{"formula": "ZnCN2", "sg": "I-4m2", "xc": "HSE06 hybrid DFT", "formation energy [eV/atom]": -0.09}